First-principles data

Formula  Symmetry  Case  Theory  VBM depth below vacuum [eV]
Cs1 Lu1 O2  No. 166  (0001) surface plane  r2SCAN+rVV10  1.82